Simulation summary

| formula | symmetry | case | lab value | theory | remark | result |
|---|---|---|---|---|---|---|
| Zr10Ni4Pt6In6Sb3Te | P1 | neutral In vacancy | - | DFT-r2SCAN | - | change of the net moment by a vacancy 0.81 μB |
| double perovskite LiLa2NbO6 | - | - | - | DFT-HSE06 | - | computed least direct gap 5.23 eV; computed band gap with spin-orbit coupling 5.16 eV; density 6.10 g/cm³; energy above competing phases 12 meV/atom |
| La4FeIr5 | Pbam | - | - | DFT-r2SCAN | - | net moment 0.00 μB per atom |
| SrSc2O4 | Fd-3m | - | - | DFT-PBEsol | - | bulk modulus 137 GPa |
| FeAs2O4 | P4_2/mbc | - | - | r2SCAN+U+rVV10 | - | energy of formation -1.41 eV per atom |
| cubic Laves phase ZrZn2 | - | - | saturation moment per atom = 0.0567 μB (low temperature) | DFT-r2SCAN | - | net moment 0.37 μB per atom |
| LiCaB9 | C2/m | - | - | DFT-r2SCAN | - | density 2.22 g/cm³; energy above competing phases 18 meV/atom; cohesive energy 5.78 eV/atom |
| Ir2NbGa | P4/nmm | - | - | DFT-r2SCAN | - | net moment 0.00 μB per atom |
| SrLaO2(O2) | Cm | - | - | DFT-r2SCAN | - | volume 16.6 Å³ per atom |
| Co3GeSi2 | P21 | (100) surface | - | DFT-r2SCAN | on (100), next to Co | barrier to splitting gaseous H2O in r2SCAN 0.70 eV; barrier to splitting adsorbed H2O in r2SCAN 1.30 eV; transition-state energy for splitting H2O in r2SCAN 0.7 eV |
| Rh4CuCd5 | P4/m | - | - | DFT-r2SCAN | - | bulk modulus 141 GPa |
| Pb2LuTaO6 (lead lutetium tantalate) | P2_1/c | F replacing O | - | a hydrogen-like model (on r2SCAN+rVV10's band mass) | a hydrogen-like estimate | dopant donor level below the conduction-band bottom, by HSE06 0.00 eV; defect's deepest level by HSE06, from the nearer band edge 0.00 eV |
| Zr2Ti6N7 | Fm-3m | - | - | DFT-r2SCAN | - | net moment 0.00 μB per atom |
| KAg2VO4 | C2/c | - | - | r2SCAN+rVV10 | - | volume 15.4 Å³ per atom |
| PtTi15O32 | P-4m2 | - | - | DFT-r2SCAN | - | energy of formation -3.13 eV per atom |
| SrPbAl4O2(BO3)4 | P-1 | - | - | DFT-r2SCAN | - | shear modulus 31 GPa; Young's modulus 78 GPa |
| HgCdSeS | I2_12_12_1 | - | - | r2SCAN+rVV10 | - | energy of formation -0.48 eV per atom |
| Ag4Hg3Sn2Se9 | P1 | Pd on Ag's site | - | r2SCAN+rVV10, against HSE06's band edges | - | defect's deepest level, from the nearer band edge 0.44 eV; defect's donor level, below the conduction-band bottom 0.56 eV; defect's acceptor level, above the valence-band top 0.88 eV; defect's classical barrier to capture 0.58 eV; peak energy of the acceptor's emission 0.47 eV |
| KNbN2 | Pbca | - | - | DFT-HSE06 | - | computed least direct gap 3.19 eV |
| Sr2Pd2Au15 | R-3m | (01-11) facet | - | DFT-r2SCAN | - | surface energy 0.91 J/m² |
| PtIrSe2IF | P-1 | - | - | rev-vdW-DF2 | - | net moment 0.00 μB per atom |
| Li4Ho3ScTe8 | R-3m | (0001) facet | - | r2SCAN+rVV10 | 4f levels left out | semilocal electron affinity 3.09 eV; semilocal ionisation energy 4.18 eV |
| EuSn22WO48 | Cmm2 | - | - | DFT-r2SCAN | the magnetic order is undecided | net moment 0.00 μB per atom |
| PaSnGe | Cmcm | - | - | DFT-PBEsol | - | shear modulus 38 GPa; Young's modulus 101 GPa |
| TlTaF8 | C2/c | - | - | r2SCAN+rVV10 | - | density 6.09 g/cm³; energy above competing phases 48 meV/atom; cohesive energy 4.65 eV/atom |
| YAl3N4 | Cm | (10-1) facet | - | r2SCAN+rVV10 | - | surface energy 1.61 J/m² |
| half-Heusler TiPtGe | - | (100) facet | - | DFT-r2SCAN | - | surface energy 2.17 J/m² |
| W3SbSe5 | Cm | - | - | r2SCAN+rVV10 | - | energy of formation -0.38 eV per atom |
| Gd2Ti2O5Se2 | I4/mmm | - | - | DFT-r2SCAN | - | mean surface energy of the equilibrium shape 0.31 J/m²; share of the equilibrium shape on its main form of face 79 %; flatness of the equilibrium shape 6.72; elongation of the equilibrium shape 1; sphericity of the equilibrium shape 0.54; formation energy of a 5 nm particle -3.010 eV per atom |
| Sr3As2S6 | C2/c | (20-1) surface | - | r2SCAN+rVV10 | - | semilocal electron affinity 3.44 eV; semilocal ionisation energy 4.85 eV |
| Ag3Cr4S8 | R3m | - | - | DFT-r2SCAN | - | energy of formation -0.73 eV per atom |
| Ra9Hg2Se9 | Cmcm | - | - | r2SCAN+rVV10 | - | volume 38.0 Å³ per atom |